Computed values

| Compound | Case | Theory | Remark | Result |
|---|---|---|---|---|
| tetragonal (P42/nmc) ZrO2:Ba with Ba at a cation-site fraction of 6.25% and compensating V_O at an O-site fraction of 3.12% | unstressed, disorder represented by a single Zr30Ba2O62 quasirandom cell | DFT-PBEsol | the same calculation in r2SCAN+rVV10 missed its lab check; the tetragonal cell is distorted, and is tetragonal only on average | mean static permittivity (at fixed strain) 41.5; lowest principal static permittivity (at fixed strain) 28.3; middle principal static permittivity (at fixed strain) 45.8; highest principal static permittivity (at fixed strain) 50.4 |
| tetragonal P42/nmc ZrO2 with Gd and Ta substituting 6.25% and 6.25% of the cations, respectively | unstressed, disorder represented by a single Zr28Gd2Ta2O64 quasirandom cell | DFT-r2SCAN | the same calculation in r2SCAN+rVV10 missed its lab check | mean static permittivity (at fixed strain) 58.1; lowest principal static permittivity (at fixed strain) 20.5; middle principal static permittivity (at fixed strain) 70.7; highest principal static permittivity (at fixed strain) 83.0 |
| polar orthorhombic (Pca21) HfO2 | (101) film at -1% biaxial strain | DFT (LDA) | not checked against measurements | mean static permittivity (at fixed strain) 20.5; static permittivity normal to the film (at fixed strain) 20.1; mean optical permittivity 5.17; static permittivity along the long axis a (at fixed strain) 18.7; static permittivity along b (at fixed strain) 22.3; static permittivity along the polar axis c (at fixed strain) 20.6 |
| TiO2:Sc (rutile, 2 Sc_Ti + 1 V_O in 8 f.u.) | most stable structure found, P1 symmetry, monodomain (101) film epitaxially constrained to RuO2, axes referred to ideal rutile, evaluated at fixed strain and 0 K | r2SCAN+rVV10 with PBEsol's Born charges and ε∞ | this method missed its lab check; undoped rutile TiO2 comes out much too soft | mean static permittivity 36.8; static permittivity normal to the film 42.5; static permittivity along a 36.3; static permittivity along b 34.0; static permittivity along c 39.9 |
| polar orthorhombic (space group No. 29) ZrO2 with Ce on 12.5% of cation sites, the dopants arranged to fill adjacent cation planes normal to c in turn | Zr28Ce4O64 supercell, zero stress | DFT-r2SCAN | - | mean static permittivity (at fixed strain) 29.5; static permittivity along the long axis a (at fixed strain) 24.1; static permittivity along b (at fixed strain) 30.3; static permittivity along the polar axis c (at fixed strain) 34.1 |
| monoclinic (P21/c) ZrO2 with Gd on 12.5% of the cation sites and compensating vacancies on 3.12% of the O sites | stress-free, one quasi-random Zr28Gd4O62 cell | DFT-r2SCAN | - | mean static permittivity (at fixed strain) 20.1; lowest principal static permittivity (at fixed strain) 17.3; middle principal static permittivity (at fixed strain) 20.7; highest principal static permittivity (at fixed strain) 22.3 |
| monoclinic (P21/c) Hf0.5Zr0.5O2 with Si on 6.25% of the cation sites | clamped to the polar phase's (111) plane at -3% biaxial strain, in its own lowest orientation, one quasi-random Hf15Zr15Si2O64 cell | DFT-r2SCAN | not checked against measurements; the monoclinic phase is strongly distorted | mean static permittivity (at fixed strain) 21.2; static permittivity normal to the film (at fixed strain, with its long axis at about 55° to the film's normal, its twofold axis at about 55° to the film's normal and the normal within its acute angle) 19.6; mean optical permittivity 4.63; lowest principal static permittivity (at fixed strain) 15.8; middle principal static permittivity (at fixed strain) 20.9; highest principal static permittivity (at fixed strain) 26.9 |
| rutile TiO2 with 1 B for Ti and 1 Ta for Ti in 8 formula units | lowest arrangement found, stress-free, space group P1, the ideal rutile cell's axes a ≤ b, single domain at 0 K and fixed strain | DFT (LDA) | the same calculation in r2SCAN+rVV10 missed its lab check; the cell is polar, so this may be a frozen ferroelectric's response; undoped rutile TiO2 comes out much too soft | mean static permittivity 93.9; static permittivity along a 97.4; static permittivity along b 118; static permittivity along c 66.5 |
| perovskite cell of 8 CaTiO3 units with 5 of its titanium atoms replaced by hafnium | single stress-free SQS, space group P1, pseudocubic axes a ≤ b ≤ c, single-domain response at 0 K and constant strain | r2SCAN+rVV10 with PBEsol's Born charges and ε∞ | this method missed its lab check; the cell is polar, so this may be a frozen ferroelectric's response; r2SCAN+rVV10 overestimates undoped CaTiO3's permittivity | mean static permittivity 36.6; static permittivity along a 37.2; static permittivity along b 41.2; static permittivity along c 31.3 |
| Ga-doped polar orthorhombic ZrO2 (Pca2₁) with Ga on 6.25% of cation sites and charge-compensating vacancies on 1.56% of O sites | (111) film, biaxial strain ε = 0%, one quasi-random cation arrangement in a Zr30Ga2O63 cell | DFT-r2SCAN | not checked against measurements | mean static permittivity (at fixed strain) 28.8; static permittivity normal to the film (at fixed strain) 30.5; mean optical permittivity 4.96; static permittivity along the long axis a (at fixed strain) 21.5; static permittivity along b (at fixed strain) 28.9; static permittivity along the polar axis c (at fixed strain) 36.2 |
| monoclinic (P21/c) ZrO2 with Si on 6.25% of the cation sites | clamped to the polar phase's (001) plane at +2% biaxial strain, in its own lowest orientation, one quasi-random Zr30Si2O64 cell | DFT (LDA) | not checked against measurements | mean static permittivity (at fixed strain) 18.8; static permittivity normal to the film (at fixed strain, with its long axis in the film's plane and its twofold axis in the film's plane) 20.7; mean optical permittivity 5.17; lowest principal static permittivity (at fixed strain) 16.5; middle principal static permittivity (at fixed strain) 19.2; highest principal static permittivity (at fixed strain) 20.8 |
| sub-stoichiometric tetragonal Hf0.5Zr0.5O2 (P42/nmc) with 3.12% uncompensated vacancies on O sites | unstressed, disorder represented by a single Hf16Zr16O62 quasirandom cell | DFT-r2SCAN | the same calculation in r2SCAN+rVV10 missed its lab check | mean static permittivity (at fixed strain) 75.5; lowest principal static permittivity (at fixed strain) 18.0; middle principal static permittivity (at fixed strain) 101.4; highest principal static permittivity (at fixed strain) 107.1 |
| Gd-doped polar orthorhombic ZrO2 (Pca2₁) with Gd on 6.25% of cation sites and charge-compensating vacancies on 1.56% of O sites | (111) film, biaxial strain ε = -2%, one quasi-random cation arrangement in a Zr30Gd2O63 cell | r2SCAN+rVV10 | not checked against measurements; the polar phase is strongly distorted | mean static permittivity (at fixed strain) 30.1; static permittivity normal to the film (at fixed strain) 30.3; mean optical permittivity 4.99; static permittivity along the long axis a (at fixed strain) 21.8; static permittivity along b (at fixed strain) 29.4; static permittivity along the polar axis c (at fixed strain) 39.0 |
| Y/Ta co-substituted Pca2₁ ZrO2 (Y on 6.25% of cation sites, Ta on 6.25% of cation sites) | (001) film, biaxial strain ε = 0%, one quasi-random cation arrangement in a Zr28Y2Ta2O64 cell | DFT-PBEsol | not checked against measurements | mean static permittivity (at fixed strain) 26.7; static permittivity normal to the film (at fixed strain) 27.7; mean optical permittivity 5.50; static permittivity along the long axis a (at fixed strain) 23.0; static permittivity along b (at fixed strain) 29.5; static permittivity along the polar axis c (at fixed strain) 27.7 |
| P42/nmc tetragonal ZrO2:(V,N), V on 12.5% of cation sites, N on 6.25% of anion sites | unstressed, disorder represented by a single Zr28V4O60N4 quasirandom cell | DFT (LDA) | the same calculation in r2SCAN+rVV10 missed its lab check; the tetragonal cell is distorted, and is tetragonal only on average | mean static permittivity (at fixed strain) 36.8; lowest principal static permittivity (at fixed strain) 21.5; middle principal static permittivity (at fixed strain) 41.1; highest principal static permittivity (at fixed strain) 47.7 |
| polar orthorhombic (Pca21) HfO2 with Sc on 6.25% of the cation sites and compensating vacancies on 1.56% of the O sites | (001) film at +2% biaxial strain, one quasi-random Hf30Sc2O63 cell | DFT-r2SCAN | not checked against measurements | mean static permittivity (at fixed strain) 24.0; static permittivity normal to the film (at fixed strain) 24.7; mean optical permittivity 4.65; static permittivity along the long axis a (at fixed strain) 20.3; static permittivity along b (at fixed strain) 27.1; static permittivity along the polar axis c (at fixed strain) 24.7 |
| monoclinic (P21/c) HfO2 with Ce on 6.25% of the cation sites | clamped to the polar phase's (111) plane at +2% biaxial strain, in its own lowest orientation, one quasi-random Hf30Ce2O64 cell | DFT-r2SCAN | not checked against measurements | mean static permittivity (at fixed strain) 19.8; static permittivity normal to the film (at fixed strain, with its long axis at about 55° to the film's normal, its twofold axis at about 55° to the film's normal and the normal within its obtuse angle) 20.8; mean optical permittivity 4.83; lowest principal static permittivity (at fixed strain) 16.7; middle principal static permittivity (at fixed strain) 21.0; highest principal static permittivity (at fixed strain) 21.9 |
| Ti-substituted ZrO2 (monoclinic, P21/c) with a Ti cation fraction of 12.5% | in-plane cell vectors of the polar phase's (111) plane scaled by +2% biaxial strain, own orientation of lowest energy, one special quasi-random Zr28Ti4O64 cell | DFT-r2SCAN | not checked against measurements | mean static permittivity (at fixed strain) 25.2; static permittivity normal to the film (at fixed strain, with its long axis at about 55° to the film's normal, its twofold axis at about 55° to the film's normal and the normal within its obtuse angle) 26.9; mean optical permittivity 5.23; lowest principal static permittivity (at fixed strain) 19.0; middle principal static permittivity (at fixed strain) 27.6; highest principal static permittivity (at fixed strain) 29.1 |
| polar orthorhombic (Pca21) Hf0.5Zr0.5O2 with Gd on 12.5% of the cation sites and compensating vacancies on 3.12% of the O sites | (111) film at 0% biaxial strain, one quasi-random Hf14Zr14Gd4O62 cell | DFT-PBEsol | not checked against measurements | mean static permittivity (at fixed strain) 25.9; static permittivity normal to the film (at fixed strain) 25.4; mean optical permittivity 5.17; static permittivity along the long axis a (at fixed strain) 22.0; static permittivity along b (at fixed strain) 26.5; static permittivity along the polar axis c (at fixed strain) 29.3 |
| Te-substituted HfO2 (monoclinic, P21/c) with a Te cation fraction of 6.25% | unstressed, disorder represented by a single Hf30Te2O64 quasirandom cell | DFT-r2SCAN | - | mean static permittivity (at fixed strain) 18.7; lowest principal static permittivity (at fixed strain) 16.0; middle principal static permittivity (at fixed strain) 19.7; highest principal static permittivity (at fixed strain) 20.4 |
| tetragonal (P42/nmc) ZrO2 with Yb on 12.5% of the cation sites and compensating vacancies on 3.12% of the O sites | stress-free, one quasi-random Zr28Yb4O62 cell | r2SCAN+rVV10 | this method missed its lab check | mean static permittivity (at fixed strain) 33.2; lowest principal static permittivity (at fixed strain) 24.1; middle principal static permittivity (at fixed strain) 37.2; highest principal static permittivity (at fixed strain) 38.3 |
| TiO2:Mg (rutile, 1 Mg_Ti + 1 V_O in 16 f.u.) | lowest-energy configuration found, relaxed at zero stress, space group Cm, ideal rutile axes a ≤ b, single domain, clamped, 0 K | r2SCAN+rVV10 with PBEsol's Born charges and ε∞ | this method missed its lab check; the cell is polar, so this may be a frozen ferroelectric's response; undoped rutile TiO2 comes out much too soft | mean static permittivity 245; static permittivity along a 187; static permittivity along b 187; static permittivity along c 362 |
| monoclinic (P21/c) HfO2 with Sc on 18.8% of the cation sites and compensating vacancies on 4.69% of the O sites | stress-free, one quasi-random Hf26Sc6O61 cell | r2SCAN+rVV10 | - | mean static permittivity (at fixed strain) 16.4; lowest principal static permittivity (at fixed strain) 14.2; middle principal static permittivity (at fixed strain) 16.9; highest principal static permittivity (at fixed strain) 18.2 |
| P42/nmc HfO2 containing 12.5 cation% La, 6.25 cation% Ce and compensating vacancies on 3.12% of O sites | unstressed, disorder represented by a single Hf26La4Ce2O62 quasirandom cell | DFT (LDA) | the same calculation in r2SCAN+rVV10 missed its lab check; the tetragonal cell is distorted, and is tetragonal only on average; the cell is held, and may deform if free | mean static permittivity (at fixed strain) 29.7; lowest principal static permittivity (at fixed strain) 27.2; middle principal static permittivity (at fixed strain) 29.3; highest principal static permittivity (at fixed strain) 32.5 |